Computed values

Formula	Space group	System	Functional	Remark	B0 [GPa]	expt.
Be2STe	I-42d	-	MACE-MPA-0 (machine-learned potential)	-	69	-
Mn2Co4SiGe	P4/mmm, No. 123	-	SevenNet-0 (machine-learned potential)	-	192	-
GaAl3P3Sb	R3m	-	GFN1-xTB (tight binding)	-	71	-
Ta2FeIr2CoAl2	P-4m2	-	MACE-MPA-0 (machine-learned potential)	doubtful: it relaxed to a cell whose proportions differ from the given one's by over 8%	220	-
CuNi4In	P-6m2, No. 187	-	SevenNet-l3i5 (machine-learned potential)	-	151	-
LaB6	Pm-3m	-	DFT (r2SCAN)	-	180	bulk modulus 164 GPa (CaB6 type)
Cd3PbTe4	Pm-3m	-	DFT-LDA	-	58	-
Gd2Au2In	P4/mbm, No. 127	-	DFT (PBEsol)	-	86	-
ScHf2TaC4	P2/m, No. 10	-	PET-OMAD-S (machine-learned potential)	-	234	-
Hf2MnAu9	P4/mmm	-	DFT (PBEsol)	-	159	-
TiCo2Al2	R3m, No. 160	-	EAM (force field)	doubtful: it relaxed to a cell whose proportions differ from the given one's by over 8%	108	-
CuPt	Pmma, No. 51	-	EAM (force field)	-	173	-
Ca4RhAg3	R-3m, No. 166	-	hybrid DFT (HSE06)	-	43	-
BeHgZn3Se5	C222	C2 order with 40% unlike pairs	PET-OMat-S (machine-learned potential)	-	55	-
AgCd2AlTe4	I-42m, No. 121	-	DFT-LDA	-	51	-
Pt3Tl2SeS	R3m, No. 160	-	DFT (r2SCAN)	doubtful: it relaxed to a cell whose proportions differ from the given one's by over 8%	32	-
HfTe5	Cmcm	on the lattice of CrTe5	r2SCAN+rVV10	-	36	-
Ga2Al2BAs5	R3m, No. 160	-	SevenNet-0 (machine-learned potential)	-	66	-
CoAgCu2Al6	P3m1, No. 156	-	DFT (r2SCAN)	-	122	-
Mg2InVO6	R3, No. 146	-	SevenNet-l3i5 (machine-learned potential)	-	137	-
ScIr2Al	Fm-3m, No. 225	-	optB86b-vdW	-	206	-
hcp krypton	-	pressure: 1.5 GPa	PET-OMat-S+D3(BJ) (machine-learned potential)	-	25	Kr (fcc, Fm-3m) at ambient pressure: bulk modulus 3.5 GPa (low temperature)
ScSiGe	Cmcm, No. 63	-	PET-MAD-S 1.6 (machine-learned potential)	-	85	-
Al5As4Sb	I-4, No. 82	-	PET-MAD-S 1.6 (machine-learned potential)	-	63	-
Ga2NP	Pmn21, No. 31	-	PET-OMAD-S (machine-learned potential)	-	113	-
HfCoGa2	Cmcm, No. 63	-	PET-OMat-S (machine-learned potential)	-	134	-
TiAg	I41/amd, No. 141	-	DFT (PBEsol)	-	121	-
Co6AlGaSi4	P6/mmm, No. 191	-	DFT (PBEsol)	-	191	-
RuCoPt2Al6	P3m1, No. 156	-	DFT (PBEsol)	-	159	-
RbKNaSb	P-3m1, No. 164	-	PET-MAD-S 1.6+D3(BJ) (machine-learned potential)	-	14	-
Hf2TiTaO8	C2/m, No. 12	-	PET-OMat-S (machine-learned potential)	-	209	-
Cs2TeBr6	Fm-3m	on the lattice of Cs2TeI6	DFT (r2SCAN)	-	1	-